Task: estimate the revTPSS result for a two-dimensional crystal of ordered ZrS0.5Se1.5 (space group Cm, No. 8) (2 layers) (remark: doubtful).
Answer: conduction band minimum below the vacuum level 5.22 eV

Q: What does GGA-PBEsol give for the BiBaLi(11-20) surface (space group P-6m2, No. 187) (12.1 Å film)?
A: The conduction band minimum below the vacuum level is 2.92 eV.

Task: estimate the r²SCAN+D3(BJ) result for a sheet of Sn3S2Se4 (space group C2/m) (2 layers).
Answer: conduction band minimum below the vacuum level 5.23 eV

Task: estimate the HSE06@PBE result for the AlIn2PAs2(010) surface (space group Cm, No. 8) (6.2 Å film).
Answer: conduction band minimum below the vacuum level 4.50 eV